YSc$_3$InN$_5$ (Imm2, no. 44) by MGGAC => calculated minimum direct energy gap 1.372 eV
ordered Al$_{0.4}$In$_{0.2}$Ga$_{0.4}$As (Cm, no. 8), (010) plane strained biaxially by -1.2% by GGA-PBEsol => calculated minimum direct energy gap 0.778 eV
TiIrP (F$\bar{4}$3m, no. 216) by HSE => calculated minimum direct energy gap 2.175 eV
NaBeAs (P6$_3$/mmc, no. 194), constrained to the NaBeSb lattice by HSE => calculated minimum direct energy gap 1.800 eV
ordered RbNa$_{0.5}$Li$_{0.5}$S (P$\bar{4}$m2, no. 115) by HSE => calculated minimum direct energy gap 3.851 eV
BeCdHgS3 (P3m1) by HSE03 => calculated minimum direct energy gap 1.681 eV
Ca$_2$MgO$_3$ (Immm, no. 71), at a pressure of 4.5 GPa by HSE => calculated minimum direct energy gap 6.130 eV
ilmenite CdSnO3 (R-3) by r²SCAN => calculated minimum direct energy gap 1.853 eV; vs measured: band gap = 3.07 eV (ilmenite)
ordered CdS$_{0.25}$Se$_{0.5}$Te$_{0.25}$ (R3m, no. 160), (10$\bar{1}$0) plane strained biaxially by +2% by HISS => calculated minimum direct energy gap 0.946 eV, elastic strain energy 5.643 meV atom⁻¹, mean in-plane stress (negative in compression) 1.550 GPa
CuBiS$_2$ (I$\bar{4}$2d, no. 122) by TASK => calculated minimum direct energy gap 1.147 eV; vs measured: CuBiS2 (Pnma): band gap = 1.65 eV (approximate value)
Pb2AlTaO6 (Fm-3m), -2% biaxial strain in the (001) plane by HSE => calculated minimum direct energy gap 3.558 eV, elastic strain energy 10.02 meV atom⁻¹, mean in-plane stress (negative in compression) -6.659 GPa
Zn$_3$S$_2$Te (I$\bar{4}$m2, no. 119) by RS-DDH => calculated minimum direct energy gap 2.157 eV